Simulation summary

Crystal & Symmetry & Theory & Bulk modulus K [GPa] \\
\hline
tetragonal As5Sn4Sr & I4/m, No. 87 & DFT-r2SCAN & 56 \\
rhombohedral C3NSc2W2 & R-3m, No. 166 & DFT-r2SCAN & 286 \\
Li2AuAl & F-43m & DFT-r2SCAN & 71 \\
La6Pt4Sn3 & I4/mcm & DFT-r2SCAN & 56 \\
Mg2FeRu3Os2Si8 & P-1 & r2SCAN+rVV10 & 201 \\
NaGdCd10O8S4 & P1 & DFT-r2SCAN & 74 \\
monoclinic BiLi3O6Zn2 & C2/m, No. 12 & r2SCAN+rVV10 & 112 \\
tetragonal Cu4LaP3 & P4/nmm, No. 129 & DFT-r2SCAN & 115 \\
tetragonal Pt2TaW2 & P4/mmm, No. 123 & DFT-r2SCAN & 283 \\
rhombohedral CdS4Se3Zr3 & R-3, No. 148 & r2SCAN+rVV10 & 42 \\
Cu2Sb-type manganese aluminum germanide & P4/nmm, No. 129 & DFT-r2SCAN & 110 \\
tetragonal aluminium antimonate & P-421m, No. 113 & r2SCAN+rVV10 & 227 \\
tetragonal SiTc2W & P4/mmm, No. 123 & DFT-r2SCAN & 297 \\
Rb4MgBr6 & R-3c & r2SCAN+rVV10 & 17 \\
rhombohedral Co7Fe3 & R-3m, No. 166 & DFT-r2SCAN & 200 \\
cubic Co3Ni & Pm-3m, No. 221 & DFT-r2SCAN & 213 \\